First-principles data

When magnesium impurity at the (10-11)[1-210] symmetric tilt boundary in hexagonal close-packed ruthenium (0.66 nm² per solute atom) is calculated with r2SCAN (remark: not checked against measurements), the free-surface segregation energy from a substitutional site in bulk Ru (negative if bound) (solute left where the cleavage finds it) is -1.52 eV.